Computed values

We ran rev-vdW-DF2 on the reaction HfNF3* → HfNF2* + F* on Hf/N-terminated HfN(100) and found that its Hf-F distance in the transition state (breaking bond) is 3.72 Å, its magnitude of the transition state's imaginary frequency (rigid slab) is 78 cm-1, its net Bader charge on the adsorbate in the transition state is -1.65 e and its zero-point correction to the forward barrier is -0.02 eV.